Calculations on an N atom (bonded to 2 C and Hf; one of 2 alike) of intact adsorbed Hf(NEtMe)4 on Ru(0001), with a quarter layer of O in hcp hollows (2×2) (coverage 0.57 per nm²) with RPBE ΔSCF on r2SCAN+rVV10 geometries (remark: its lab check passed, but had no case like this) yield a N 1s core-level binding energy (CLBE, Fermi-level reference, aligned to one measured peak) of 397.88 eV.
Calculations on an N atom (bonded to 2 H and C, and to Si of the surface) of intact adsorbed MeNH2 on pristine NiSi(010) in the Pnma setting with b as the smallest lattice parameter (coverage 0.89 per nm²) with r2SCAN ΔSCF on r2SCAN+rVV10 geometries (remark: its lab check passed, but had no case like this; the thin slab distorts; the surface is metastable, as it has a lower form) yield a N 1s core-level binding energy (CLBE, Fermi-level reference, aligned to one measured peak) of 401.06 eV.
With PBEsol ΔSCF on r2SCAN+rVV10 geometries, we obtain for an N atom (bonded to O of the surface) of reacted NF3 (split into NO (with O from the slab, with no bond to the surface) and 3 × F (on Ga)) on adsorbate-free β-Ga2O3(010) (coverage 0.73 per nm²) (remark: its lab check passed, but had no case like this; the surface is metastable, as it has a lower form; other products may be lower; less sure, as electrons probably drifted into a level that the hole pulls down; functionals disagree widely) a BE(N 1s) relative to E_vac of the surface prior to adsorption (single-line experimental calibration) of 409.12 eV.
With PBEsol ΔSCF on r2SCAN+rVV10 geometries, we obtain for an N atom (in C3H10AlN2O; bonded to H, N and Al; accepting an H bond from N) of the adsorbed product of the step N-AlMe(OiPr)* + N2H4 → N-Al(OiPr)(NHNH2)* + CH4 (earlier: AlMe2(OiPr) monomer binds at N-H and loses Me as CH4) on AlN(10-10) with coadsorbed NH2 and H, one on each first-layer Al and N atom, respectively (coverage 1.08 per nm²) (remark: its lab check passed, but had no case like this; the product may have lower forms) a BE(N 1s) relative to E_vac of the surface prior to adsorption (single-line experimental calibration) of 402.83 eV and a binding energy offset of the nitrogen 1s photoemission peak from the substrate's own peak of 1.88 eV.
Calculations on a surface N atom (bonded to 5 Ti, and to Al of the adsorbate; 0.2 Å above the adsorbate-free surface's top heavy atom) beside intact adsorbed AlMeCl2 on clean (100) surface of TiN (coverage 0.86 per nm²) with r2SCAN ΔSCF on r2SCAN+rVV10 geometries (remark: its lab check passed, but had no case like this) yield a N 1s core-level binding energy (CLBE, Fermi-level reference, aligned to one measured peak) of 397.29 eV, a binding energy offset of the nitrogen 1s photoemission peak from the substrate's own peak of 0.07 eV, a ΔBE_initial(N 1s) vs. substrate peak of -0.07 eV and a N 1s final-state shift vs. the substrate line of 0.14 eV.
Calculations on an N atom (in a molecule with no bond to the surface; bonded to 2 C and Hf; one of 3 alike) of intact adsorbed HfCp(NMe2)3 on α-cristobalite SiO2 (101) with a trimethylsiloxy grafting density of 2.4 nm⁻² and a surface OH density of 2.4 nm⁻² (coverage 0.61 per nm²) with r2SCAN ΔSCF on r2SCAN+rVV10 geometries (remark: its lab check passed, but had no case like this; one of several forms of this termination) yield a BE(N 1s) relative to E_vac of the surface prior to adsorption (single-line experimental calibration) of 402.11 eV.
Calculations on a surface N atom (bonded to H and 3 Ta, and to Ta of the adsorbate; 0.1 Å above the adsorbate-free surface's top heavy atom; one of 2 alike) beside the adsorbed product of the step N-TaCl4* + H → N-TaCl3* + HCl (earlier: TaCl5 binds at N-H and loses Cl as HCl) on θ-TaN(0001), with a full layer of NH in the places of the next N (coverage 1.12 per nm²) with RPBE ΔSCF on r2SCAN+rVV10 geometries (remark: its lab check passed, but had no case like this; an idealized termination; the program warned about the relaxation's electronic state; the slab is probably too thin, so it may be 0.4 eV off; the product may have lower forms) yield a N 1s core-level binding energy (CLBE, Fermi-level reference, aligned to one measured peak) of 397.52 eV and a binding energy offset of the nitrogen 1s photoemission peak from the substrate's own peak of -0.50 eV.
With r2SCAN ΔSCF on r2SCAN+rVV10 geometries, we obtain for an N atom (bonded to H, C and Si, and to Zr of the surface; donating an H bond to O) of intact adsorbed SiH2(NHtBu)2 on bare, unpassivated (-111) surface of the monoclinic polymorph of ZrO2 (coverage 0.75 per nm²) (remark: its lab check passed, but had no case like this) a BE(N 1s) relative to E_vac of the surface prior to adsorption (single-line experimental calibration) of 403.14 eV.
With r2SCAN ΔSCF on r2SCAN+rVV10 geometries, we obtain for an N atom (in a molecule with no bond to the surface; bonded to 2 H and C; accepting an H bond from N, donating 2 H bonds to N) of intact adsorbed aniline on amorphous Si3N4 surface with 4.3 NH2 and 4.3 NH groups per nm² (coverage 0.86 per nm²) (remark: its lab check passed, but had no case like this; one small patch, and a learned potential made the glass; the surface is metastable, as it has a lower form) a BE(N 1s) relative to E_vac of the surface prior to adsorption (single-line experimental calibration) of 402.83 eV, a binding energy offset of the nitrogen 1s photoemission peak from the substrate's own peak of 1.81 eV, a ΔBE_initial(N 1s) vs. substrate peak of 1.08 eV and a N 1s final-state shift vs. the substrate line of 0.73 eV.
With r2SCAN ΔSCF on r2SCAN+rVV10 geometries, we obtain for an N atom (bonded to H, N and C) of intact adsorbed benzotriazole on fluorinated monoclinic HfO2(-111) surface (18.3 F/nm²) (coverage 0.76 per nm²) (remark: its lab check passed, but had no case like this; the surface is metastable, as it has a lower form; a bond of the surface opens) a BE(N 1s) relative to E_vac of the surface prior to adsorption (single-line experimental calibration) of 408.49 eV.
Calculations on an N atom (in a molecule with no bond to the surface; bonded to 2 C and Ta; N-C 1.44 to 1.45 Å, N-Ta 2.03 Å; one of 4 alike) of intact adsorbed Ta(NMe2)5 on hydroxylated α-Al2O3(0001) surface with 15.3 bridging OH groups per nm² (coverage 0.73 per nm²) with PBEsol ΔSCF on r2SCAN+rVV10 geometries (remark: its lab check passed, but had no case like this) yield a BE(N 1s) relative to E_vac of the surface prior to adsorption (single-line experimental calibration) of 402.15 eV.
With HSE06 ΔSCF on r2SCAN+rVV10 geometries, we obtain for a surface N atom (bonded to 3 Ga, and to Ga of the adsorbate; level with the adsorbate-free surface's top heavy atom) beside intact adsorbed GaMe3 on clean (10-10) surface of GaN (coverage 1.01 per nm²) (remark: its lab check passed, but had no case like this; at best metastable, as a reacted form is lower) a BE(N 1s) relative to E_vac of the surface prior to adsorption (single-line experimental calibration) of 401.63 eV and a binding energy offset of the nitrogen 1s photoemission peak from the substrate's own peak of -0.16 eV.
With r2SCAN ΔSCF on r2SCAN+rVV10 geometries, we obtain for an N atom (in C8H20N2OTa; bonded to 2 C and Ta) of the adsorbed product of the step O-Ta(NtBu)(NEt2)2* + H2O → O-Ta(NtBu)(NEt2)(OH)* + HNEt2 (earlier: Ta(NtBu)(NEt2)3 binds at O-H and loses NEt2 as HNEt2) on amorphous InGaZnO4 bearing 6.9 OH groups per square nanometer (coverage 0.86 per nm²) (remark: its lab check passed, but had no case like this; one small patch, and a learned potential made the glass; the surface is metastable, as it has a lower form; the product may have lower forms) a BE(N 1s) relative to E_vac of the surface prior to adsorption (single-line experimental calibration) of 402.00 eV.
Calculations on an N atom (in C8H25HfN4; bonded to 2 C and Hf, and to In of the surface) of reacted Hf(NMe2)4 (turned into C8H25HfN4 (with H from the slab, on In and O)) on hydroxylated bixbyite In2O3(111) surface with 3.4 bridging OH groups per nm² (coverage 0.56 per nm²) with r2SCAN ΔSCF on r2SCAN+rVV10 geometries (remark: its lab check passed, but had no case like this; other products may be lower) yield a BE(N 1s) relative to E_vac of the surface prior to adsorption (single-line experimental calibration) of 402.09 eV.
Calculations on an N atom (bonded to 2 C and Zr, and to W of the surface; one of 2 alike) of intact adsorbed ZrCp(NMe2)3 on pristine tungsten (110) substrate (coverage 0.88 per nm²) with RPBE ΔSCF on r2SCAN+rVV10 geometries (remark: its lab check passed, but had no case like this; partly dissociated, with a bond stretched by over 18%) yield a N 1s core-level binding energy (CLBE, Fermi-level reference, aligned to one measured peak) of 398.70 eV.
Calculations on an N atom (in NH2; bonded to 2 H, and to 2 Pd of the surface) of the adsorbed product of the step NH3 → NH2* + H* (NH3 dissociates at a bond to H) on pristine palladium (111) substrate (coverage 0.95 per nm²) with RPBE ΔSCF on r2SCAN+rVV10 geometries (remark: the product may have lower forms) yield a N 1s core-level binding energy (CLBE, Fermi-level reference, aligned to one measured peak) of 397.80 eV.